compound & symmetry & case & theory & remark & result \\
\hline
amorphous In-Zn-O with In:Zn = 1:5 & - & O atom (bonded to 3 In and 1 Zn; 2.73 Å from the defect) at an O vacancy (charge 0; the missing O was bonded to 3 In and 2 Zn; nearest metals In at 1.5 Å, Zn at 2.2 Å, Zn at 2.3 Å, In at 2.6 Å and In at 2.6 Å) & r2SCAN meta-GGA & such values missed their lab check; a learned potential made the glass & quadrupole coupling C_Q of ¹⁷O 3.84 MHz; field-gradient asymmetry η 0.46 \\
AlAs(110) clean surface & - & neutral C atom on As's site, 1.36 nm² cell & rev-vdW-DF2//r2SCAN+rVV10 & r2SCAN+rVV10 missed its lab check; may include the trapping of the dopant's carrier & segregation energy from the sixth atomic layer to the top atomic layer (negative if favourable) 0.32 eV; segregation energy from the sixth atomic layer to the second atomic layer (negative if favourable) -0.12 eV; segregation energy from the sixth atomic layer to the third atomic layer (negative if favourable) 0.20 eV; segregation energy from the sixth atomic layer to the fourth atomic layer (negative if favourable) -0.03 eV \\
Ca-doped tetragonal (P42/nmc) ZrO2 with Ca on 3.12% of cation sites and compensating vacancies on 1.56% of O sites & - & clamped to the polar phase's (111) plane at 0% biaxial strain, in its own lowest orientation, one quasi-random Zr31CaO63 cell & DFT (PBEsol) & the same calculation in r2SCAN+rVV10 missed its lab check & energy relative to the polar Pca21 film 14.7 meV per formula unit \\
2H-tungsten diselenide & P6_3/mmc & H–H complex (H_i–H_i), 2H polytype, at the measured lattice, charge 0, Ci but nearly C2h symmetry, local vibrational mode: the 3rd highest of 5, mainly a rattling of the whole H2 molecule & r2SCAN meta-GGA & - & share of the mode's kinetic energy (on the other of the defect's two H) 0.49; share of the mode's kinetic energy (on one of the defect's two H) 0.48; angle of the motion from the c axis (for the other of the defect's two H) 87 degrees \\
non-crystalline InGaZnO4 & - & Ga atom (bonded to 5 O at 1.86 to 1.96 Å), defect-free, quenched sample 6 & r2SCAN with semicore states & such values missed their lab check; a learned potential made the glass & quadrupole coupling C_Q of ⁷¹Ga 12.0 MHz \\
ZrO2, polar orthorhombic phase (Pca21) & - & clamped to the polar phase's (001) plane at -3% biaxial strain, in its own lowest orientation & RPA@r2SCAN on r2SCAN+rVV10 geometries & not checked against measurements & energy relative to the polar Pca21 film -54.9 meV per formula unit \\
first intermediate in the aqueous cleavage of the Si-O bond of Si(OH)3-OSi(OH)3 (a cluster model of SiO2) by water (helped by H3PO4) & - & 3 further explicit waters, etchant at 1 mol/L, associative path; at this point: adduct & B3LYP-D4/C-PCM & - & Si-O distance (bond to the leaving group) 1.646 Å \\
diamond cubic silicon & - & C–Zn complex (C_Si–Zn_Si), net spin 1 μB at charge -1 and 0 μB at charge -2 & HSE06 hybrid DFT & - & mass-weighted displacement ΔQ between the charge states (-1/-2) 1.50 amu^½ Å; largest displacement of an atom between the charge states (-1/-2) 0.10 Å \\